Relaxed structures from a DFT study of Cl on O's site next to Mg on Al's site in Al2O3 (R-3c)

They can include metastable forms and reference structures, such as a clean host or a free molecule. Learned potentials proposed many of the starting structures, and made any amorphous part.

A periodic cell (Al75ClMgO113), relaxed in HSE06:
190
Lattice="4.7529 10.9763 -4.3267 7.1293 -9.6043 -4.3267 -11.8822 -1.372 -4.3267" pbc="T T T"
O -0.729 -1.475 -11.906
O 1.641 0.113 -11.896
O -0.938 1.37 -11.898
Al -0.013 0.008 -11.054
Al -0.004 -2.715 -10.6
Al -2.39 1.364 -10.581
Al 2.358 1.353 -10.564
O 0.958 -4.062 -9.785
O -1.65 -2.848 -9.759
O -1.619 -5.377 -9.745
O -3.823 -4.126 -9.725
O 3.118 -2.845 -9.732
O -4.022 -1.265 -9.739
O 0.728 -1.251 -9.74
O 5.481 -1.263 -9.732
O -1.462 -0.002 -9.738
O 3.295 -0.003 -9.737
O -4.028 1.252 -9.739
O 0.706 1.26 -9.723
O 5.47 1.252 -9.745
O -1.683 2.848 -9.727
O 3.028 2.836 -9.687
O -3.85 4.116 -9.739
O 0.762 4.126 -9.671
O -1.696 5.382 -9.726
Al 0.096 -5.377 -8.963
Al -4.755 -5.492 -8.886
Al -2.373 -1.379 -8.899
Al 2.376 -1.369 -8.89
Al 7.128 -1.37 -8.887
Al -4.757 2.737 -8.904
Al -0.057 2.719 -8.856
Al 4.74 2.736 -8.892
Al -2.395 6.867 -8.881
Al -4.781 -8.237 -8.413
Al -2.364 -4.122 -8.405
Al 2.418 -4.101 -8.412
Al -4.745 -0.012 -8.424
Al -0.001 -0.006 -8.412
Al 4.752 0 -8.409
Al 9.502 0 -8.415
Al -2.397 4.118 -8.407
Al -4.755 8.235 -8.414
Al 2.358 4.134 -8.325
O 1.501 -5.484 -7.656
O -0.915 -9.66 -7.606
Cl -0.804 -6.878 -7.563
O -5.507 -6.747 -7.567
O -5.499 -4.218 -7.564
O -0.717 -4.182 -7.631
O 4.045 -4.22 -7.569
O -3.101 -2.639 -7.577
O 1.664 -2.618 -7.581
O 6.406 -2.631 -7.56
O -5.667 -1.389 -7.591
O -0.919 -1.37 -7.575
O 3.837 -1.365 -7.568
O 8.585 -1.373 -7.57
O -3.104 -0.12 -7.574
O 1.651 -0.101 -7.579
O 6.402 -0.115 -7.575
O -5.473 1.477 -7.598
O -0.737 1.474 -7.563
O 4.02 1.485 -7.572
O 8.773 1.477 -7.574
O -3.303 2.737 -7.573
O 6.206 2.73 -7.555
O -5.481 4.007 -7.577
O 4.026 4.007 -7.562
O 8.763 3.998 -7.579
O -7.854 5.607 -7.58
O -3.111 5.604 -7.571
O -5.674 6.872 -7.586
O -0.933 6.855 -7.562
O -3.108 8.116 -7.567
O -3.16 -8.361 -7.533
O -3.345 -5.486 -7.542
O 1.431 2.751 -7.544
O -0.764 3.997 -7.539
O 1.616 5.605 -7.512
Al -7.121 1.38 -6.806
Al -7.159 -6.874 -6.73
Al 2.347 -6.846 -6.748
Al -4.743 -2.738 -6.733
Al 0.015 -2.745 -6.737
Al 4.759 -2.735 -6.724
Al 9.514 -2.742 -6.729
Al -2.381 1.362 -6.727
Al 2.372 1.375 -6.727
Al 7.127 1.366 -6.733
Al -4.748 5.499 -6.744
Al -0.025 5.485 -6.704
Al 4.755 5.497 -6.73
Al -2.373 9.583 -6.72
Al -2.678 -6.874 -6.54
Al 2.379 -9.605 -6.251
Al -7.129 -1.409 -6.286
Al -2.354 -1.384 -6.258
Al -4.739 2.746 -6.26
Al 4.76 2.743 -6.251
Al 7.123 6.873 -6.25
Al 4.745 -5.489 -6.247
Al -4.845 -5.442 -6.236
Al 2.373 -1.365 -6.246
Al 7.139 -1.379 -6.246
Al -9.489 2.736 -6.249
Al -0.007 2.749 -6.228
Al -2.377 6.858 -6.242
Al 2.364 6.857 -6.238
Mg 0.005 -5.383 -6.028
O -6.319 0.038 -5.481
O -8.559 1.307 -5.453
O 3.128 -8.137 -5.428
O 0.975 -6.945 -5.381
O 5.674 -6.859 -5.406
O 3.096 -5.591 -5.417
O 7.874 -5.605 -5.393
O -8.783 -3.999 -5.4
O -4.058 -3.999 -5.394
O 5.484 -4.006 -5.403
O 0.804 -3.839 -5.36
O -1.455 -2.757 -5.411
O -6.215 -2.75 -5.408
O 3.318 -2.726 -5.404
O -8.774 -1.487 -5.416
O -4.001 -1.506 -5.417
O 5.491 -1.483 -5.41
O 0.725 -1.424 -5.418
O -1.649 0.111 -5.408
O 3.105 0.118 -5.413
O -3.82 1.367 -5.418
O 0.922 1.385 -5.399
O 5.675 1.366 -5.413
O -6.391 2.605 -5.445
O -1.649 2.629 -5.397
O 3.106 2.638 -5.409
O -4.006 4.237 -5.432
O 0.719 4.229 -5.387
O 5.478 4.231 -5.41
O -1.458 5.491 -5.395
O 3.296 5.491 -5.405
O 0.72 6.753 -5.388
O 5.476 6.753 -5.411
O 3.102 8.343 -5.411
O 0.92 9.602 -5.411
O -1.824 -5.636 -5.333
Al 4.746 -8.239 -4.574
Al 2.398 -4.095 -4.557
Al -9.523 -0.015 -4.57
Al -4.666 -0.038 -4.577
Al 0 0.015 -4.567
Al 4.756 -0.002 -4.585
Al -2.374 4.113 -4.563
Al 2.374 4.12 -4.565
Al 4.753 8.239 -4.577
Al -2.405 -4.108 -4.55
Al -7.009 1.112 -4.25
Al 2.362 -6.877 -4.102
Al -4.766 -2.759 -4.083
Al 0.02 -2.723 -4.086
Al 4.751 -2.74 -4.091
Al -2.367 1.382 -4.081
Al 2.377 1.373 -4.088
Al 0.003 5.491 -4.069
Al 4.756 5.499 -4.096
O 1.642 -5.37 -3.255
O -0.925 -4.118 -3.252
O -5.475 -1.271 -3.25
O 4.022 -1.259 -3.25
O -3.277 -0.013 -3.256
O -5.455 1.221 -3.285
O 4.037 1.253 -3.266
O 3.833 4.122 -3.259
O 3.829 -4.112 -3.244
O -3.113 -2.858 -3.241
O 1.658 -2.835 -3.21
O -0.725 -1.256 -3.243
O 1.458 0.012 -3.237
O -0.724 1.266 -3.24
O -3.105 2.857 -3.246
O 1.656 2.858 -3.239
O -0.916 4.116 -3.235
O 1.654 5.376 -3.235
Al -2.37 -1.379 -2.402
Al 2.373 -1.362 -2.396
Al 0.005 2.749 -2.399
Al -0.003 0.003 -1.925
O 0.918 -1.359 -1.077
O -1.647 -0.115 -1.083
O 0.721 1.485 -1.076

A periodic cell (Al75ClMgO113), relaxed in DD-r2SCAN (32.2% exact exchange):
190
Lattice="4.7188 10.8976 -4.2966 7.0782 -9.5354 -4.2966 -11.797 -1.3622 -4.2966" pbc="T T T"
O -0.721 -1.465 -11.824
O 1.632 0.11 -11.815
O -0.928 1.36 -11.817
Al -0.01 0.008 -10.979
Al -0.001 -2.696 -10.529
Al 2.344 1.342 -10.493
Al -2.37 1.354 -10.51
O -1.604 -5.339 -9.68
O -3.793 -4.096 -9.659
O 0.954 -4.033 -9.718
O -1.635 -2.827 -9.692
O 3.099 -2.824 -9.666
O -3.99 -1.257 -9.673
O 5.445 -1.255 -9.666
O 0.726 -1.243 -9.674
O -1.45 -0.003 -9.671
O 3.274 -0.004 -9.671
O -3.995 1.244 -9.673
O 5.434 1.244 -9.679
O 0.704 1.251 -9.657
O -1.667 2.826 -9.661
O -3.82 4.086 -9.673
O -1.681 5.343 -9.66
O 3.009 2.814 -9.619
O 0.76 4.096 -9.605
Al 0.098 -5.339 -8.902
Al -4.718 -5.453 -8.825
Al -2.353 -1.37 -8.838
Al 2.362 -1.359 -8.829
Al 7.08 -1.36 -8.826
Al -4.719 2.717 -8.843
Al -0.054 2.699 -8.795
Al 4.708 2.717 -8.831
Al -2.375 6.817 -8.821
Al -4.743 -8.178 -8.358
Al 2.403 -4.071 -8.356
Al -4.708 -0.012 -8.368
Al 0.002 -0.006 -8.356
Al 4.721 0 -8.353
Al 9.437 -0.001 -8.359
Al -2.376 4.088 -8.351
Al -4.717 8.175 -8.358
Al -2.346 -4.093 -8.349
Al 2.344 4.103 -8.27
O -0.905 -9.591 -7.555
O 1.495 -5.445 -7.604
O -0.71 -4.151 -7.579
O -3.135 -8.301 -7.482
Cl -0.796 -6.831 -7.511
O -5.465 -6.7 -7.516
O -3.318 -5.447 -7.491
O -5.457 -4.187 -7.513
O 4.018 -4.189 -7.518
O -3.076 -2.621 -7.526
O 1.655 -2.6 -7.53
O 6.363 -2.613 -7.51
O -5.623 -1.38 -7.54
O -0.908 -1.361 -7.524
O 3.814 -1.355 -7.518
O 8.528 -1.364 -7.52
O -3.079 -0.119 -7.523
O 1.642 -0.1 -7.528
O 6.359 -0.113 -7.524
O -5.43 1.466 -7.547
O -0.729 1.463 -7.512
O 3.994 1.473 -7.521
O 8.713 1.465 -7.523
O -3.275 2.717 -7.522
O 1.424 2.731 -7.493
O 6.165 2.71 -7.505
O -5.439 3.979 -7.526
O -0.755 3.969 -7.488
O 4 3.978 -7.51
O 8.703 3.969 -7.527
O -7.795 5.565 -7.529
O -3.086 5.563 -7.52
O 1.608 5.564 -7.462
O -5.629 6.822 -7.535
O -0.922 6.806 -7.511
O -3.083 8.057 -7.517
Al -7.066 1.369 -6.759
Al -7.104 -6.825 -6.684
Al 2.333 -6.798 -6.702
Al -4.706 -2.719 -6.687
Al 0.019 -2.725 -6.69
Al 4.728 -2.716 -6.679
Al 9.449 -2.723 -6.683
Al -2.36 1.352 -6.681
Al 2.358 1.364 -6.681
Al 7.079 1.356 -6.687
Al -0.021 5.446 -6.659
Al -4.711 5.459 -6.698
Al 4.724 5.457 -6.685
Al -2.352 9.514 -6.674
Al -2.655 -6.825 -6.495
Al 2.365 -9.537 -6.21
Al -4.806 -5.403 -6.195
Al 4.715 -5.45 -6.206
Al -7.075 -1.399 -6.245
Al -2.334 -1.374 -6.217
Al 2.359 -1.356 -6.206
Al 7.09 -1.369 -6.206
Al -9.418 2.716 -6.209
Al -4.701 2.726 -6.219
Al -0.003 2.729 -6.187
Al 4.729 2.723 -6.21
Al -2.356 6.808 -6.201
Al 2.35 6.807 -6.198
Al 7.075 6.823 -6.209
Mg 0.01 -5.344 -5.995
O 3.108 -8.08 -5.392
O 5.636 -6.81 -5.37
O 3.078 -5.55 -5.38
O 7.821 -5.564 -5.357
O -8.716 -3.971 -5.364
O -4.025 -3.972 -5.358
O 5.448 -3.978 -5.367
O -6.168 -2.731 -5.372
O -1.442 -2.737 -5.375
O 3.296 -2.707 -5.368
O -8.708 -1.476 -5.38
O -3.969 -1.495 -5.381
O 5.455 -1.472 -5.374
O 0.723 -1.413 -5.382
O -6.27 0.037 -5.445
O -1.634 0.11 -5.372
O 3.086 0.116 -5.377
O -8.495 1.296 -5.418
O -3.79 1.357 -5.382
O 0.918 1.374 -5.363
O 5.636 1.356 -5.377
O -6.341 2.587 -5.41
O -1.633 2.61 -5.361
O 3.087 2.619 -5.373
O -3.974 4.206 -5.396
O 0.718 4.197 -5.352
O 5.442 4.199 -5.374
O -1.445 5.451 -5.36
O 3.275 5.452 -5.369
O 0.718 6.705 -5.353
O 5.441 6.705 -5.375
O 3.084 8.282 -5.375
O 0.916 9.532 -5.375
O 0.97 -6.895 -5.345
O -1.806 -5.595 -5.299
O 0.801 -3.813 -5.325
Al 4.725 -0.002 -4.554
Al 4.715 -8.18 -4.543
Al -2.384 -4.079 -4.52
Al 2.383 -4.067 -4.526
Al -9.452 -0.015 -4.539
Al -4.63 -0.038 -4.546
Al 0.003 0.014 -4.536
Al -2.354 4.084 -4.532
Al 2.36 4.09 -4.535
Al 4.722 8.18 -4.546
Al -6.955 1.103 -4.223
Al 2.349 -6.827 -4.075
Al -4.729 -2.74 -4.057
Al 0.023 -2.704 -4.06
Al 4.72 -2.721 -4.065
Al -2.347 1.371 -4.055
Al 2.363 1.362 -4.063
Al 4.725 5.459 -4.07
Al 0.006 5.452 -4.044
O -5.413 1.212 -3.264
O 1.633 -5.333 -3.233
O -0.914 -4.088 -3.231
O 3.806 -4.083 -3.223
O -3.088 -2.837 -3.22
O 1.649 -2.814 -3.19
O -5.433 -1.263 -3.23
O 3.996 -1.252 -3.229
O -0.717 -1.248 -3.222
O -3.249 -0.014 -3.235
O 1.451 0.011 -3.217
O 4.011 1.244 -3.246
O -0.716 1.257 -3.22
O -3.08 2.836 -3.225
O 1.646 2.836 -3.219
O -0.906 4.086 -3.214
O 3.809 4.092 -3.238
O 1.645 5.337 -3.215
Al -2.35 -1.37 -2.386
Al 2.359 -1.352 -2.381
Al 0.008 2.729 -2.383
Al 0 0.002 -1.914
O 0.914 -1.35 -1.072
O -1.632 -0.114 -1.077
O 0.72 1.473 -1.071

A periodic cell (Al75ClMgO113), relaxed in r2SCAN:
190
Lattice="4.7594 10.9914 -4.332 7.1392 -9.6175 -4.332 -11.8986 -1.3739 -4.332" pbc="T T T"
O -0.727 -1.477 -11.922
O 1.646 0.112 -11.913
O -0.936 1.371 -11.914
Al -0.01 0.008 -11.071
Al -0.001 -2.719 -10.614
Al -2.39 1.366 -10.595
Al 2.364 1.354 -10.577
O -1.618 -5.385 -9.759
O 0.962 -4.069 -9.798
O -1.649 -2.852 -9.772
O -4.024 -1.268 -9.753
O 0.732 -1.254 -9.753
O -1.462 -0.003 -9.751
O 3.302 -0.004 -9.75
O -4.03 1.254 -9.752
O 5.481 1.254 -9.758
O -3.853 4.121 -9.752
O -3.826 -4.132 -9.738
O 3.125 -2.849 -9.745
O 5.492 -1.266 -9.746
O 0.71 1.262 -9.737
O 3.036 2.838 -9.699
O -1.681 2.851 -9.741
O 0.767 4.13 -9.686
O -1.695 5.389 -9.74
Al 0.099 -5.386 -8.976
Al -4.759 -5.5 -8.9
Al -2.374 -1.382 -8.913
Al 2.383 -1.371 -8.904
Al 7.141 -1.372 -8.901
Al -4.76 2.741 -8.918
Al -0.054 2.723 -8.87
Al 4.75 2.74 -8.906
Al -2.396 6.876 -8.895
Al -4.784 -8.248 -8.424
Al -2.365 -4.128 -8.415
Al 2.424 -4.106 -8.423
Al -4.748 -0.012 -8.435
Al 0.002 -0.006 -8.423
Al 4.762 0 -8.419
Al 9.518 -0.001 -8.426
Al -2.396 4.123 -8.418
Al -4.758 8.246 -8.425
Al 2.365 4.139 -8.336
O 1.507 -5.492 -7.666
O -0.913 -9.674 -7.617
Cl -0.802 -6.889 -7.573
O -5.512 -6.758 -7.579
O -3.346 -5.493 -7.554
O -5.504 -4.224 -7.574
O -0.716 -4.188 -7.641
O 4.053 -4.226 -7.58
O -3.103 -2.644 -7.588
O 1.669 -2.623 -7.592
O 6.417 -2.636 -7.571
O -5.671 -1.391 -7.602
O -0.916 -1.373 -7.586
O 3.846 -1.367 -7.579
O 8.601 -1.375 -7.581
O -3.105 -0.12 -7.585
O 1.656 -0.101 -7.59
O 6.413 -0.114 -7.586
O -5.477 1.478 -7.609
O -0.735 1.476 -7.574
O 4.029 1.486 -7.583
O 8.788 1.478 -7.585
O -3.304 2.74 -7.584
O 6.218 2.734 -7.566
O 1.437 2.755 -7.556
O -5.486 4.013 -7.588
O -0.761 4.003 -7.551
O 4.034 4.012 -7.572
O 8.778 4.003 -7.59
O -7.862 5.613 -7.591
O -3.112 5.61 -7.582
O -5.678 6.88 -7.596
O -0.931 6.864 -7.573
O -3.11 8.127 -7.578
O -3.162 -8.372 -7.543
O 1.621 5.611 -7.523
Al 2.353 -6.856 -6.759
Al -7.127 1.382 -6.817
Al -4.752 5.506 -6.755
Al -7.165 -6.884 -6.742
Al -4.746 -2.742 -6.744
Al 0.018 -2.75 -6.748
Al 4.768 -2.74 -6.736
Al 9.53 -2.746 -6.74
Al -2.381 1.364 -6.739
Al 2.378 1.376 -6.738
Al 7.14 1.367 -6.745
Al -0.022 5.492 -6.715
Al 4.765 5.504 -6.742
Al -2.373 9.596 -6.731
Al -2.676 -6.883 -6.551
Al 2.385 -9.619 -6.259
Al 4.755 -5.497 -6.255
Al -7.135 -1.411 -6.293
Al -2.354 -1.386 -6.267
Al 2.379 -1.367 -6.254
Al 7.151 -1.381 -6.255
Al -9.5 2.74 -6.258
Al -4.741 2.749 -6.268
Al 4.77 2.747 -6.259
Al -2.377 6.867 -6.25
Al 7.136 6.882 -6.258
Al -4.848 -5.45 -6.244
Al -0.003 2.752 -6.236
Al 2.37 6.866 -6.247
Mg 0.009 -5.391 -6.043
O -6.325 0.038 -5.488
O -8.569 1.308 -5.462
O -6.396 2.61 -5.454
O 3.135 -8.149 -5.436
O 0.979 -6.954 -5.389
O 5.685 -6.869 -5.414
O 3.104 -5.598 -5.425
O 7.888 -5.612 -5.401
O -8.791 -4.005 -5.408
O -4.06 -4.006 -5.402
O 5.495 -4.012 -5.411
O 0.807 -3.846 -5.369
O -6.221 -2.754 -5.416
O -1.454 -2.76 -5.419
O 3.324 -2.73 -5.413
O -8.783 -1.489 -5.424
O -4.003 -1.508 -5.426
O 5.502 -1.485 -5.418
O 0.73 -1.426 -5.426
O -1.648 0.111 -5.417
O 3.112 0.117 -5.421
O -3.822 1.369 -5.426
O 0.926 1.386 -5.407
O 5.685 1.367 -5.421
O -1.647 2.632 -5.405
O 3.114 2.642 -5.417
O -4.008 4.242 -5.44
O 0.724 4.234 -5.396
O 5.489 4.236 -5.418
O -1.457 5.498 -5.404
O 3.303 5.499 -5.414
O 0.724 6.762 -5.396
O 5.487 6.762 -5.419
O 3.11 8.353 -5.419
O 0.924 9.614 -5.419
O -1.82 -5.643 -5.342
Al 4.755 -8.25 -4.582
Al -2.404 -4.115 -4.559
Al 2.403 -4.102 -4.566
Al -9.533 -0.016 -4.578
Al -4.67 -0.038 -4.585
Al 0.003 0.014 -4.576
Al 4.766 -0.002 -4.594
Al -2.375 4.119 -4.572
Al 2.381 4.126 -4.574
Al 4.763 8.25 -4.585
Al -7.016 1.113 -4.255
Al 2.368 -6.887 -4.107
Al -4.77 -2.763 -4.088
Al 0.023 -2.728 -4.091
Al 4.76 -2.744 -4.096
Al -2.367 1.383 -4.086
Al 2.383 1.374 -4.094
Al 0.006 5.499 -4.075
Al 4.766 5.506 -4.102
O 1.647 -5.379 -3.26
O -0.922 -4.124 -3.258
O 3.838 -4.118 -3.25
O -5.48 -1.274 -3.256
O 4.03 -1.262 -3.255
O -3.278 -0.014 -3.262
O -5.46 1.223 -3.29
O 4.045 1.255 -3.272
O -3.106 2.86 -3.252
O 3.842 4.127 -3.265
O -3.114 -2.862 -3.247
O 1.663 -2.839 -3.216
O -0.723 -1.258 -3.249
O 1.464 0.012 -3.243
O -0.722 1.268 -3.246
O 1.66 2.861 -3.245
O -0.914 4.121 -3.24
O 1.659 5.384 -3.241
Al -2.37 -1.382 -2.408
Al 2.379 -1.364 -2.402
Al 0.008 2.752 -2.405
Al 0 0.002 -1.928
O 0.922 -1.362 -1.081
O -1.646 -0.115 -1.086
O 0.726 1.486 -1.079
